crystal, system, method, remark, result
the aqueous cleavage of the Y-O bond of Y(OH)F(H2O)-OY(OH)2(H2O) (a cluster model of Y2O3) by HF with H3O⁺, "3 further explicit waters, etchant at 1 mol/L, its parts already together, a path on which the metal first binds the new group", ωB97M-V/SMD//B3LYP-D4, "this method missed its lab check; the change with temperature is unreliable; rough, as its top isn't a saddle; the metal has fewer neighbors than in many solids, so may react far more easily than its film; the metal may hold too few waters; ωB97M-V's barriers on metals are below measured ones; forms with a further bridge, which can be much lower, were left out", Gibbs free energy barrier at 80 °C (largest rise from the reactants or any preceding minimum) 54.8 kJ mol⁻¹; log10(k_Eyring/s⁻¹) per bond at 80 °C with 1 mol/L pre-associated etchant 4.8
dissociative ionization of gaseous VOF3 into VOF2 + F⁺ + 2 e⁻ by electron impact, -, CCSD(T)//ωB97X-D3(BJ), not checked against measurements; some of this molecule's thresholds have a large triples correction, thermodynamic threshold energy at 0 K 22.42 eV